Formula, Case, Theory, Remark, Result
solution-phase reaction HF + [Sn(OH)₆]²⁻ → H₂O + [SnF(OH)₅]²⁻ (solvent: water), -, r2SCAN-D4/SMD//B3LYP-D4 with 12 explicit outer waters, "not checked against measurements, and ωB97M-V/SMD's mean absolute error on binding constants is 1.8 log units", log10 equilibrium constant (25 °C) 5.7
solution equilibrium [WO₄]^2- + C₆H₆O₂ <=> [WO₃(C₆H₄O₂)(H₂O)]^2- with water as the solvent, "ligand, in any protonation state: catecholate", DLPNO-CCSD(T)/CBS//B3LYP-D4 plus ωB97M-V/SMD solvation with no outer waters, "not checked against measurements, and ωB97M-V/SMD's mean absolute error on binding constants is 8.1 log units", log10 equilibrium constant (25 °C) 2.9
the aqueous equilibrium [TaO(OH)3(H2O)2] + C5H8O2 ⇌ [Ta(C5H7O2)(OH)4] + 2 H2O, "ligand, in any protonation state: acetylacetonate", DLPNO-CCSD(T)/CBS//B3LYP-D4 plus ωB97M-V/SMD solvation with no outer waters, "not checked against measurements, and ωB97M-V/SMD's mean absolute error on binding constants is 8.1 log units", log10 equilibrium constant (25 °C) 2.8
aqueous-phase conversion of [Ti(OH)₄(H₂O)₂] to [TiBr(OH)₃(H₂O)₂] with uptake of Br⁻ and H⁺ and release of H₂O, -, ωB97M-V/SMD//B3LYP-D4 with no outer waters and a literature proton hydration energy, "not checked against measurements, and ωB97M-V/SMD's mean absolute error on binding constants is 8.1 log units", "log10 equilibrium constant (25 °C) 5.7; standard free energy of reaction (ΔG°_r, 25 °C) -32.3 kJ/mol"
aqueous equilibrium [WO3(OH)]⁻ + C2H5NO2 ⇌ [WO2(C2H4NO2)(OH)2]⁻, "ligand, in any protonation state: glycinate", DLPNO-CCSD(T)/CBS//B3LYP-D4 plus ωB97M-V/SMD solvation with no outer waters, "not checked against measurements, and ωB97M-V/SMD's mean absolute error on binding constants is 8.1 log units", log10 equilibrium constant (25 °C) 2.0
the aqueous equilibrium [Si(OH)4] + C2H2O4 ⇌ [Si(C2HO4)(OH)3(H2O)], "ligand, in any protonation state: oxalate", ωB97M-V/SMD//B3LYP-D4 with 12 explicit outer waters, "not checked against measurements, and ωB97M-V/SMD's mean absolute error on binding constants is 1.8 log units", "log10 equilibrium constant (25 °C) -6.1; standard free energy of reaction (ΔG°_r, 25 °C) 34.9 kJ/mol"
the aqueous equilibrium [MoO2Cl(OH)(H2O)2] + Cl⁻ + H⁺ ⇌ [MoO2Cl2(H2O)2] + H2O, -, DLPNO-CCSD(T)/CBS//B3LYP-D4 plus ωB97M-V/SMD solvation with no outer waters and a literature proton hydration energy, "not checked against measurements, and ωB97M-V/SMD's mean absolute error on binding constants is 8.1 log units", log10 equilibrium constant (25 °C) 7.6
solution-phase reaction H₂O₂ + [MoO₃(O₂)]²⁻ → H₂O + [MoO₂(O₂)₂]²⁻ (solvent: water), "ligand, in any protonation state: peroxide", ωB97M-V/SMD//B3LYP-D4 with no outer waters, "not checked against measurements, and ωB97M-V/SMD's mean absolute error on binding constants is 8.1 log units", "log10 equilibrium constant (25 °C) 4.5; standard free energy of reaction (ΔG°_r, 25 °C) -25.4 kJ/mol"
aqueous equilibrium [NbO(OH)4(H2O)]⁻ + H3PO4 ⇌ [NbO(HPO4)(OH)2(H2O)]⁻ + 2 H2O, "ligand, in any protonation state: phosphate", PBE0-D3(BJ)/SMD//B3LYP-D4 with 12 explicit outer waters, "not checked against measurements, and ωB97M-V/SMD's mean absolute error on binding constants is 1.8 log units", log10 equilibrium constant (25 °C) 5.0
ligand-exchange equilibrium [SiO(OH)₃]⁻ + C₆H₈O₇ ⇌ [Si(C₆H₆O₇)(OH)₃]⁻ + H₂O in water, "ligand, in any protonation state: citrate", ωB97M-V/SMD//B3LYP-D4 with no outer waters, "not checked against measurements, and ωB97M-V/SMD's mean absolute error on binding constants is 8.1 log units", "log10 equilibrium constant (25 °C) 10.5; standard free energy of reaction (ΔG°_r, 25 °C) -60.1 kJ/mol"
solution equilibrium [MoO₄]^2- + C₉H₇NO <=> [MoO₃(C₉H₆NO)(OH)]^2- with water as the solvent, "ligand, in any protonation state: 8-hydroxyquinolinate", LC-ωPBE-D3(BJ)/SMD//B3LYP-D4 with no outer waters, "not checked against measurements, and ωB97M-V/SMD's mean absolute error on binding constants is 8.1 log units", log10 equilibrium constant (25 °C) -6.4
aqueous equilibrium [VO2(H2O)4]⁺ + Cl⁻ + H⁺ ⇌ [VOCl(OH)(H2O)3]⁺ + H2O, -, r2SCAN-D4/SMD//B3LYP-D4 with 12 explicit outer waters, "not checked against measurements, and ωB97M-V/SMD's mean absolute error on binding constants is 1.8 log units", log10 equilibrium constant (25 °C) -5.9
reaction [Hf(OH)₄(H₂O)₂] + CH₃O₃S⁻ + H⁺ ⇌ [Hf(CH₃O₃S)(OH)₃(H₂O)₂] + H₂O in aqueous solution, "ligand, in any protonation state: methanesulfonate", PBE0-D3(BJ)/SMD//B3LYP-D4 with no outer waters and a literature proton hydration energy, "not checked against measurements, and ωB97M-V/SMD's mean absolute error on binding constants is 8.1 log units", log10 equilibrium constant (25 °C) 8.2
aqueous ligand substitution [Sn(OH)₄(H₂O)₂] + NH₂OH → [Sn(NH₂OH)(OH)₄(H₂O)] + H₂O, "ligand, in any protonation state: hydroxylamine", PBE0-D3(BJ)/SMD//B3LYP-D4 with 12 explicit outer waters, "not checked against measurements, and ωB97M-V/SMD's mean absolute error on binding constants is 1.8 log units", log10 equilibrium constant (25 °C) 1.4
the aqueous equilibrium [TiO2Cl(OH)]²⁻ + Cl⁻ + H2O + H⁺ ⇌ [TiOCl2(OH)2(H2O)]²⁻, -, r2SCAN-D4/SMD//B3LYP-D4 with 12 explicit outer waters, "not checked against measurements, and ωB97M-V/SMD's mean absolute error on binding constants is 1.8 log units; a species often fell apart among outer waters", log10 equilibrium constant (25 °C) 3.7
the aqueous equilibrium [TaO(OH)3(H2O)2] + Br⁻ + H⁺ ⇌ [TaBr(OH)4(H2O)] + H2O, -, ωB97M-V/C-PCM//B3LYP-D4 with no outer waters and a literature proton hydration energy, "not checked against measurements, and ωB97M-V/SMD's mean absolute error on binding constants is 8.1 log units", log10 equilibrium constant (25 °C) 2.8
B(OH)₃ + C₄H₆O₆ = B(C₄H₄O₆)(OH) + 2 H₂O (aqueous), "ligand, in any protonation state: L-tartrate", LC-ωPBE-D3(BJ)/SMD//B3LYP-D4 with no outer waters, "not checked against measurements, and ωB97M-V/SMD's mean absolute error on binding constants is 8.1 log units", log10 equilibrium constant (25 °C) -2.4
aqueous ligand substitution [Si(C₆H₅O₂)(OH)₃] + C₆H₆O₂ → [Si(C₆H₅O₂)₂(OH)₂] + H₂O, "ligand, in any protonation state: catecholate", r2SCAN-D4/SMD//B3LYP-D4 with no outer waters, "not checked against measurements, and ωB97M-V/SMD's mean absolute error on binding constants is 8.1 log units", log10 equilibrium constant (25 °C) -2.8
the aqueous equilibrium [MoO2(OH)2(H2O)] + C6H6O3 ⇌ [MoO2(C6H5O3)(OH)(H2O)] + H2O, "ligand, in any protonation state: maltolate", ωB97M-V/C-PCM//B3LYP-D4 with no outer waters, "not checked against measurements, and ωB97M-V/SMD's mean absolute error on binding constants is 8.1 log units", log10 equilibrium constant (25 °C) 6.8
solution equilibrium [MoO₂F₄]^2- + HF <=> [MoOF₅(OH)]^2- with water as the solvent, -, ωB97M-V/SMD//B3LYP-D4 with 12 explicit outer waters, "not checked against measurements, and ωB97M-V/SMD's mean absolute error on binding constants is 1.8 log units", "log10 equilibrium constant (25 °C) -16.8; standard free energy of reaction (ΔG°_r, 25 °C) 96.1 kJ/mol"
aqueous equilibrium [MoO3(OH)]⁻ + C2H4O3 ⇌ [MoO2(C2H2O3)(OH)(H2O)]⁻, "ligand, in any protonation state: glycolate", r2SCAN-D4/SMD//B3LYP-D4 with 12 explicit outer waters, "not checked against measurements, and ωB97M-V/SMD's mean absolute error on binding constants is 1.8 log units", log10 equilibrium constant (25 °C) 5.1
aqueous equilibrium [TeO(OH)5]⁻ + C6H6O2 ⇌ [TeO(C6H4O2)(OH)3]⁻ + 2 H2O, "ligand, in any protonation state: catecholate", ωB97M-V/SMD//B3LYP-D4 with 12 explicit outer waters, "not checked against measurements, and ωB97M-V/SMD's mean absolute error on binding constants is 1.8 log units", "log10 equilibrium constant (25 °C) 3.6; standard free energy of reaction (ΔG°_r, 25 °C) -20.6 kJ/mol"
aqueous ligand substitution [SbF₂(OH)(H₂O)₂] + HF → [SbF₃(H₂O)₂] + H₂O, -, PBE0-D3(BJ)/SMD//B3LYP-D4 with no outer waters, "not checked against measurements, and ωB97M-V/SMD's mean absolute error on binding constants is 8.1 log units", log10 equilibrium constant (25 °C) 5.8
aqueous equilibrium [SiO(OH)3]⁻ + C6H5NO2 ⇌ [Si(C6H4NO2)(OH)4]⁻, "ligand, in any protonation state: picolinate", ωB97M-V/SMD//B3LYP-D4 with 12 explicit outer waters, "not checked against measurements, and ωB97M-V/SMD's mean absolute error on binding constants is 1.8 log units", "log10 equilibrium constant (25 °C) -1.1; standard free energy of reaction (ΔG°_r, 25 °C) 6.3 kJ/mol"